First-principles data

formula; space group; case; method; net magnetic moment μ [μB/atom]
NaCrSe2; R-3m, rhombohedral; (11-20) face, t_film = 5.6 Å; DFT (r2SCAN); 0.75